B3LYP-D4/C-PCM run on intermediate state in Si-O bond cleavage by F⁻(aq) in SiO2 modeled as the cluster SiF3-OSi(OH)3, no further explicit waters, etchant at 1 mol/L, associative path; at this point: adduct finished: r(Si–O_leaving) = 1.650 Å
B3LYP-D4/C-PCM run on transition state 1 in the aqueous-phase Si–O scission of the SiO2 model cluster Si(OH)3-OSi(OH)2F by HF, 3 further explicit waters, etchant at 1 mol/L, associative path; at this point: Si-F forms and 2 H transfers finished: r(Si–O_leaving) = 1.673 Å, magnitude of the unstable-mode frequency = 157 cm^-1, d(Si–F) of the forming bond = 2.159 Å, angle θ between the incipient bond and the bond to the leaving group (LG) = 179 degrees
B3LYP-D4/C-PCM run on the second intermediate in the aqueous cleavage of the Si-O bond of Si-OH at a corner of the cage Si4O6, whose other corners bear H (a cluster model of SiO2) by acid hydrolysis with H3O⁺, 3 further explicit waters, etchant at 1 mol/L, associative path; at this point: adduct finished: r(Si–O_leaving) = 1.887 Å
ωB97X-D3(BJ) run on gas-phase reaction Si(OCH3)3(CH2CH2CH3) + cyclo[NHSiH2NHSiH2] → Si(OCH3)2(CH2CH2CH3)(NHSiH2NHSiH2OCH3), second reactant: a molecular model of a silazane ring of two Si; surface modeled: silicon nitride finished: Si–O distance in the product (broken bond) = 5.81 Å, Mayer bond order (MBO) of the cleaved Si–O bond in the product = 0.00, length of the newly formed Si–N bond in the product = 1.71 Å, Si–N Mayer bond order in the product (new bond) = 1.13, length of the newly formed Si–O bond in the product = 1.65 Å, Si–O Mayer bond order in the product (new bond) = 1.14
B3LYP-D4/C-PCM run on fourth intermediate in the aqueous cleavage of the Si-O bond of SiF3-OAl(OH)3⁻ (a cluster model of a silicate of Al) by water, 3 further explicit waters, in pure water, associative path; at this point: adduct finished: r(Si–O_leaving) = 1.850 Å
B3LYP-D4/C-PCM run on the first transition state in the aqueous cleavage of the Si-O bond of Si(CH3)(OH)2-OSiH3 (a cluster model of a low-k organosilicate) by HF2⁻, 1 further explicit water, etchant at 1 mol/L, associative path; at this point: Si-F forms finished: r(Si–O_leaving) = 1.700 Å, magnitude of the unstable-mode frequency = 125 cm^-1, d(Si–F) of the forming bond = 2.136 Å, angle θ between the incipient bond and the bond to the leaving group (LG) = 175 degrees
B3LYP-D4/C-PCM run on the second transition state in the aqueous cleavage of the Si-O bond of Si(OH)3-OH by acid hydrolysis with H3O⁺, 2 further explicit waters, etchant at 1 mol/L, associative path; at this point: Si-O breaks and H transfer finished: r(Si–O_leaving) = 2.089 Å, magnitude of the unstable-mode frequency = 444 cm^-1
B3LYP-D4/C-PCM run on second intermediate in the aqueous cleavage of the Si-O bond of SiF3-OH by H2PO4⁻, 3 further explicit waters, etchant at 1 mol/L, associative path; at this point: adduct finished: r(Si–O_leaving) = 1.848 Å
B3LYP-D4/C-PCM run on Si(OSiH3)(OH)2-OH + H2O in water, first intermediate of Si-O bond hydrolysis (cluster model of SiO2), 3 further explicit waters, in pure water, associative path; at this point: adduct finished: r(Si–O_leaving) = 1.671 Å
B3LYP-D4/C-PCM run on the first intermediate in the aqueous cleavage of the Si-O bond of Si(OH)2-O in the ring Si(OH)2O(SiH2O)4 (a cluster model of SiO2) by HF with HCl, 3 further explicit waters, etchant at 1 mol/L, its parts already together, associative path; at this point: adduct finished: r(Si–O_leaving) = 1.776 Å, Si–F distance to the incoming group = 1.723 Å, angle subtended at the central atom by the added group and the leaving group = 178 degrees
B3LYP-D4/C-PCM run on first transition state in the aqueous cleavage of the Si-O bond of Si(OH)-O at a bridgehead of the cage Si(OSiH2O)3SiH (a cluster model of SiO2) by water (helped by H3PO4), 3 further explicit waters, etchant at 1 mol/L, associative path; at this point: Si-O forms and H transfer finished: r(Si–O_leaving) = 1.660 Å, magnitude of the unstable-mode frequency = 597 cm^-1, d(Si–O) of the forming bond = 1.885 Å, angle θ between the incipient bond and the bond to the leaving group (LG) = 84 degrees
B3LYP-D4/C-PCM run on TS1 for H3O⁺ acid hydrolysis of the Si-O bond in Si(OSiH3)F2-OSiH3, a SiO2 cluster model, in water, 1 further explicit water, etchant at 1 mol/L, associative path; at this point: Si-O forms finished: r(Si–O_leaving) = 1.605 Å, magnitude of the unstable-mode frequency = 117 cm^-1, d(Si–O) of the forming bond = 2.262 Å, angle θ between the incipient bond and the bond to the leaving group (LG) = 81 degrees
B3LYP-D4/C-PCM run on the second intermediate in the aqueous cleavage of the Si-O bond of SiF3-OSiH3 (a cluster model of SiO2) by H2O2 (keeping its O-O bond), 3 further explicit waters, etchant at 1 mol/L, associative path; at this point: adduct finished: r(Si–O_leaving) = 1.669 Å
B3LYP-D4/C-PCM run on first TS of HF2⁻ cleaving the Si–O bond of Si(OSiH3)(OH)2–OH, a SiO2 cluster, with NH4⁺ present, in aqueous solution, 3 further explicit waters, etchant at 1 mol/L, its parts already together, associative path; at this point: Si-F forms and H transfer finished: r(Si–O_leaving) = 1.660 Å, magnitude of the unstable-mode frequency = 167 cm^-1, d(Si–F) of the forming bond = 2.257 Å, angle θ between the incipient bond and the bond to the leaving group (LG) = 80 degrees
B3LYP-D4/C-PCM run on the first intermediate in the aqueous cleavage of the Si-O bond of Si(OH)2F-OSiH3 (a cluster model of SiO2) by HF, 6 further explicit waters, etchant at 1 mol/L, associative path; at this point: adduct finished: r(Si–O_leaving) = 1.664 Å
B3LYP-D4/C-PCM run on the intermediate in the aqueous cleavage of the Si-O bond of Si(CH2OH)(OH)2-OSiH3 (a cluster model of a low-k film or a silane's monolayer) by HF2⁻, 3 further explicit waters, etchant at 1 mol/L, associative path; at this point: adduct finished: r(Si–O_leaving) = 1.757 Å, Si–F distance to the incoming group = 1.757 Å, angle subtended at the central atom by the added group and the leaving group = 180 degrees
B3LYP-D4/C-PCM run on third intermediate (INT3) in the aqueous cleavage of the Si-O bond of Si(OSiH3)F2-OSiH3, a cluster model of SiO2, by the HF2⁻ anion, no further explicit waters, etchant at 1 mol/L, associative path; at this point: adduct finished: r(Si–O_leaving) = 2.055 Å
B3LYP-D4/C-PCM run on third activated complex of the reaction in which an aqueous H2PO4⁻ ion breaks the silicon–oxygen bond of the SiO2 model compound Si(OSiH3)(OH)2-OH, 3 further explicit waters, etchant at 1 mol/L, associative path; at this point: Si-O breaks finished: r(Si–O_leaving) = 2.254 Å, magnitude of the unstable-mode frequency = 114 cm^-1
B3LYP-D4/C-PCM run on the first transition state in the aqueous cleavage of the Si-O bond of Si(OH)2-O in the ring Si(OH)2O(SiH2O)3 (a cluster model of SiO2) by HF2⁻ with NH4⁺, 3 further explicit waters, etchant at 1 mol/L, its parts already together, associative path; at this point: Si-F forms and H transfer finished: r(Si–O_leaving) = 1.634 Å, magnitude of the unstable-mode frequency = 144 cm^-1, d(Si–F) of the forming bond = 2.251 Å, angle θ between the incipient bond and the bond to the leaving group (LG) = 81 degrees
B3LYP-D4/C-PCM run on second transition state in the aqueous cleavage of the Si-O bond of Si(OH)3-OGe(OH)3 (a cluster model of SiGe's oxide) by HO2⁻ (keeping its O-O bond), 3 further explicit waters, etchant at 1 mol/L, associative path; at this point: Si-O breaks finished: r(Si–O_leaving) = 2.312 Å, magnitude of the unstable-mode frequency = 181 cm^-1
B3LYP-D4/C-PCM run on the first transition state in the aqueous cleavage of the Si-O bond of Si(OH)2F-OSiH3 (a cluster model of SiO2) by HF, 2 further explicit waters, etchant at 1 mol/L, associative path; at this point: Si-F forms and 2 H transfers finished: r(Si–O_leaving) = 1.624 Å, magnitude of the unstable-mode frequency = 222 cm^-1, d(Si–F) of the forming bond = 2.231 Å, angle θ between the incipient bond and the bond to the leaving group (LG) = 83 degrees